Calculated properties

crystal; case; functional; remark; result
SO2Cl2 adsorbed on silanol-terminated α-cristobalite SiO2(101), 4.9 single (non-geminal) silanols per nm²; coverage 0.61 per nm², intact; r2SCAN+rVV10; -; "surface distortion energy 0.10 eV; adsorbate strain energy (distortion/interaction analysis) 0.02 eV; ΔE_int of the deformed adsorbate and slab -0.60 eV; E_ads,nl (nonlocal dispersion part of the adsorption energy) -0.25 eV; change in zero-point vibrational energy on adsorption 0.02 eV; highest-frequency harmonic mode of the adsorbate 1420 cm^-1"
HfCp(NMe2)3 adsorbed on bare Si(100), with buckled dimers (p(2×2)); coverage 0.85 per nm², intact; r2SCAN+rVV10; partly dissociated, with a bond stretched by over 18%; "surface distortion energy 1.03 eV; adsorbate strain energy (distortion/interaction analysis) 3.38 eV; ΔE_int of the deformed adsorbate and slab -7.62 eV; E_ads,nl (nonlocal dispersion part of the adsorption energy) -0.92 eV"
HfCp(NMe2)3 adsorbed on chlorinated monoclinic HfO2(-111), with 2.3 terminal Cl and 6.9 bridging Cl per nm²; coverage 0.76 per nm², intact; r2SCAN+rVV10; -; "surface distortion energy 0.01 eV; adsorbate strain energy (distortion/interaction analysis) 0.04 eV; ΔE_int of the deformed adsorbate and slab -0.77 eV; E_ads,nl (nonlocal dispersion part of the adsorption energy) -0.60 eV"